Computed values

transition-state theory on rev-vdW-DF2//r2SCAN+rVV10 predicts that the reaction Ir(MeCp)(chd) → Ir(chd)* + MeCp* (Ir(MeCp)(chd) = (1,3-cyclohexadiene)(methylcyclopentadienyl)iridium) at a full inhibitor layer of aniline (bound by aniline → C6H6N* + ½ H2; 5.4 per nm²), less one molecule per cell, on clean Cu(111) surface (1.48 nm² supercell, gas pressure 10 Pa) (remark: not checked against measurements; a surface atom is drawn up, over an unknown barrier; from a constrained structure, not a true saddle; the inhibitors move aside, over an unknown barrier; with estimated vibrations) has a log10 of the forward rate constant from the adsorbed state (s⁻¹) at 250 °C of -16.4. transition-state theory on optB88-vdW//r2SCAN+rVV10 gives the reaction O-[C10H23Si]* + HfCl4 → O-HfCl3* + [C10H23Si]Cl at a full inhibitor layer of (dimethylamino)dimethyl(octyl)silane (bound by SiMe2(nOct)(NMe2) + H* → SiC10H23* + C2H7N; 2.8 per nm²), less one molecule per cell, on amorphous SiO2 with 4.1 OH per nm² (1.45 nm² cell, gas at 10 Pa) (remark: not checked against measurements; an unconfirmed saddle; one patch of a glass that a learned potential made; the reference layer relaxed to a lower form; the slab has a lower form; with estimated vibrations) a log10 of the forward rate constant from the adsorbed state (s⁻¹) at 250 °C of -7.4. transition-state theory on HSE06-D3(BJ)//r2SCAN+rVV10 gives the reaction Ru(PhEt)* + H2 → RuH(PhEt·H)* on amorphous Si3N4 with 4.3 NH2 and 4.3 NH per nm², carrying the product of Ru(PhEt)(Et-chd) → Ru(PhEt)* + Et-chd (1.16 nm² supercell, gas pressure 10 Pa) (remark: not checked against measurements; a lower path may exist; a spin crossing wasn't calculated; includes a rearrangement of the surface; its edge-sharing tetrahedra may be unusually reactive; one patch of a glass that a learned potential made; the precursor's own reaction is doubtful; the reference surface relaxed to a lower form; the slab has a lower form; the surface rearranged as it relaxed) a log10 of the forward rate constant from the adsorbed state (s⁻¹) at 250 °C of 7.9. transition-state theory on rev-vdW-DF2//r2SCAN+rVV10 gives the reaction O-H* + HfCl4 → O-HfCl3* + HCl at a full inhibitor layer of butanethiol (bound by BuSH + OH* → C4H9S* + H2O; 3.8 per nm²) on hydroxyl-covered (-111) face of monoclinic-phase HfO2 with 2.3 singly coordinated and 2.3 bridging OH species per nm² (1.31 nm² supercell, gas pressure 10 Pa) (remark: not checked against measurements; from a constrained structure, not a true saddle; the true top may be higher; with estimated vibrations) a log10 of the forward rate constant from the adsorbed state (s⁻¹) at 250 °C of -1.6. transition-state theory on rev-vdW-DF2//r2SCAN+rVV10 predicts that the reaction HfI4 → HfI3* + I* at a full inhibitor layer of ethanol (bound by EtOH → C2H5O* + ½ H2; 5.7 per nm²) on clean Ru(0001) surface (1.57 nm² supercell, gas pressure 10 Pa) (remark: not checked against measurements; an inhibitor lifts off the surface, over an unknown barrier; from a constrained structure, not a true saddle; includes a rearrangement of the surface; other bonds change too; the inhibitors move aside, over an unknown barrier; the top may be a constrained point on the way into the layer; with estimated vibrations) has a log10 of the forward rate constant from the adsorbed state (s⁻¹) at 250 °C of 0.9. transition-state theory on rev-vdW-DF2//r2SCAN+rVV10 gives the reaction AlEt3 → C6H14Al* + H* (by C-H scission; AlEt3 = triethylaluminium) at a full inhibitor layer of aniline (bound by aniline → C6H6N* + ½ H2; 2.7 per nm²) on clean W(110) surface (1.48 nm² supercell, gas pressure 10 Pa) (remark: not checked against measurements; an unconfirmed saddle; the inhibitors move aside, over an unknown barrier; with estimated vibrations) a log10 of the forward rate constant from the adsorbed state (s⁻¹) at 250 °C of -1.9. transition-state theory on rev-vdW-DF2//r2SCAN+rVV10 gives the reaction Hf(NMe2)4 → HfC6H18N3* + C2H6N* (Hf(NMe2)4 = tetrakis(dimethylamido)hafnium) at a full inhibitor layer of aniline (bound by aniline → C6H6N* + ½ H2; 3.9 per nm²), less one molecule per cell, on Mo(110), with half a layer of O in threefold hollows (2×1) (1.82 nm² cell, gas at 10 Pa) (remark: not checked against measurements; from a constrained structure, not a true saddle; the inhibitors move aside, over an unknown barrier; the top may be a constrained point on the way into the layer; with estimated vibrations) a log10 of the forward rate constant from the adsorbed state (s⁻¹) at 250 °C of -12.3. transition-state theory on HSE06-D3(BJ)//r2SCAN+rVV10 predicts that the reaction Ru(PhEt)* + H2 → RuH(PhEt)* + H* (with that H on an atom that held the fragment) on amorphous MoO3 with 4.1 OH per nm² (a model of molybdenum's native oxide), carrying the product of Ru(PhEt)(Et-chd) → Ru(PhEt)* + Et-chd (1.46 nm² supercell, gas pressure 10 Pa) (remark: not checked against measurements; a lower path may exist; a structure isn't fully relaxed; from a constrained structure, not a true saddle; includes a rearrangement of the surface; its electronic state is in doubt; one patch of a glass that a learned potential made; the precursor's own reaction is doubtful; with estimated vibrations) has a log10 of the forward rate constant from the adsorbed state (s⁻¹) at 250 °C of 5.2. transition-state theory on optB88-vdW//r2SCAN+rVV10 gives the reaction [C3H4F3S]* + MoCl5 → Cl* + [C3H4F3S]MoCl4 at a full inhibitor layer of CF3C2H4SH (bound by CF3C2H4SH → C3H4SF3* + ½ H2; 5.6 per nm²), less one molecule per cell, on bare TiN(100) (1.78 nm² cell, gas at 10 Pa) (remark: not checked against measurements; from a constrained structure, not a true saddle; its electronic state is in doubt; the top may be a constrained point on the way into the layer; with estimated vibrations) a log10 of the forward rate constant from the adsorbed state (s⁻¹) at 400 °C of 0.7. transition-state theory on HSE06-D3(BJ)//r2SCAN+rVV10 gives the reaction Ru(EtCp)2 → Ru(EtCp)* + EtCp* (with further changes of bonds, opening one of the surface's Si-Ge bonds; Ru(EtCp)2 = bis(ethylcyclopentadienyl)ruthenium) on Si0.5Ge0.5(100) with Si–Ge dimers each carrying OH on the Si and H on the Ge, the OH alternating sides along the row (1.22 nm² supercell, gas pressure 10 Pa) (remark: r2SCAN+rVV10 missed its lab check on sticking probabilities; a higher saddle may lie on the way; one random arrangement of the alloy; with estimated vibrations) a log10 of the forward rate constant from the adsorbed state (s⁻¹) at 250 °C of -22.1. transition-state theory on HSE06-D3(BJ)//r2SCAN+rVV10 predicts that the reaction GaCl3 → GaCl2* + Cl* at a full inhibitor layer of aniline (bound by aniline + OH* → C6H6N* + H2O; 4.5 per nm²) on amorphous Al2O3 with 7.2 OH/nm² (1.11 nm² supercell, gas pressure 10 Pa) (remark: not checked against measurements; one patch of a glass that a learned potential made; the slab has a lower form; with estimated vibrations) has a log10 of the forward rate constant from the adsorbed state (s⁻¹) at 250 °C of 3.1.